DFT (LDA) predicts that MnIrPtAl (space group No. 216) has a magnetic moment of 1.1 Bohr magnetons per atom.
DFT (LDA) predicts that RuAu<sub>3</sub> (space group No. 221) has an average v<sub>F</sub> of 2.453 10⁵ m/s.